DFT results

When Zn-Zr co-doped wurtzite AlN with 16.7% Zn and 16.7% Zr on the cation sites ((0001) film, equibiaxial strain -3%, one SQS realization (Al₃₂Zn₈Zr₈N₄₈), single polarization domain) is calculated with PBEsol (remark: not checked against measurements), the elastic constant C11 is 317 GPa, the elastic constant C12 is 160 GPa, the elastic constant C13 is 126 GPa, the elastic constant C33 is 315 GPa and the elastic constant C44 is 67 GPa.
When Zn-Nb co-doped wurtzite GaN with 33.3% Zn and 16.7% Nb on the cation sites (σ = 0, monodomain, single SQS configuration, Ga₂₄Zn₁₆Nb₈N₄₈) is calculated with HSE06 (remark: not checked against measurements), the elastic constant C11 is 278 GPa, the elastic constant C12 is 124 GPa, the elastic constant C13 is 98 GPa, the elastic constant C33 is 247 GPa and the elastic constant C44 is 71 GPa.
We ran r2SCAN on Sn-doped polar orthorhombic (Pca2_1) ZrO₂ with Sn on 3.12% of the cation sites and uncompensated vacancies on 3.12% of the O sites (σ = 0, Zr₃₁SnO₆₂ SQS (one configuration), monodomain, direction 1 = longest axis, direction 3 = +P defined from the fluorite structure) (remark: not checked against measurements) and found that its elastic constant C11 is 322 GPa, its elastic constant C22 is 353 GPa, its elastic constant C33 is 348 GPa, its elastic constant C23 is 115 GPa, its elastic constant C13 is 93 GPa and its elastic constant C12 is 121 GPa.
We ran r2SCAN+rVV10 on wurtzite GaN containing 25 at.% scandium relative to total cations ((0001) film, equibiaxial strain -2%, one SQS realization (Ga₃₆Sc₁₂N₄₈), single polarization domain) (remark: not checked against measurements) and found that its elastic constant C11 is 322 GPa, its elastic constant C12 is 161 GPa, its elastic constant C13 is 129 GPa, its elastic constant C33 is 316 GPa and its elastic constant C44 is 71 GPa.
When polar orthorhombic (Pca21) HfO2 with Mg on 3.12% of the cation sites and compensating vacancies on 1.56% of the O sites (stress-free, one quasi-random Hf31MgO63 cell, single domain, axis 1 the long one and 3 along the polarization as counted from fluorite) is calculated with r2SCAN (remark: not checked against measurements), the elastic constant C11 is 369 GPa, the elastic constant C22 is 401 GPa, the elastic constant C33 is 404 GPa, the elastic constant C23 is 130 GPa, the elastic constant C13 is 107 GPa and the elastic constant C12 is 139 GPa.
When wurtzite Zn₀.₆₇Mg₀.₃₃O doped with Sn (4.17% of cation sites), charge-compensated by cation vacancies (4.17% of cation sites) (σ = 0, monodomain, single SQS configuration, Zn₂₈Mg₁₆Sn₂O₄₈) is calculated with LDA (remark: not checked against measurements), the elastic constant C11 is 188 GPa, the elastic constant C12 is 116 GPa, the elastic constant C13 is 99 GPa, the elastic constant C33 is 128 GPa and the elastic constant C44 is 44 GPa.
We ran r2SCAN on polar orthorhombic (Pca21) ZrO2 with Ti on 6.25% of the cation sites ((001) film at -1% biaxial strain, one quasi-random Zr30Ti2O64 cell, single domain, axis 1 the long one and 3 along the polarization as counted from fluorite) (remark: not checked against measurements) and found that its elastic constant C11 is 345 GPa, its elastic constant C22 is 377 GPa, its elastic constant C33 is 381 GPa, its elastic constant C23 is 122 GPa, its elastic constant C13 is 90 GPa and its elastic constant C12 is 133 GPa.
We ran PBEsol on polar orthorhombic (Pca21) ZrO2 with Nd on 6.25% of the cation sites and compensating vacancies on 1.56% of the O sites (stress-free, one quasi-random Zr30Nd2O63 cell, single domain, axis 1 the long one and 3 along the polarization as counted from fluorite) (remark: not checked against measurements) and found that its elastic constant C11 is 338 GPa, its elastic constant C22 is 351 GPa, its elastic constant C33 is 345 GPa, its elastic constant C23 is 120 GPa, its elastic constant C13 is 109 GPa and its elastic constant C12 is 137 GPa.